Computed values

Calculations on rhombohedral Sn₃Pb₇Au₃Pt₇Zr₄Sc₃Th₃ (R3m) with r2SCAN+rVV10 yield a volume of 23.6 Å³ per atom.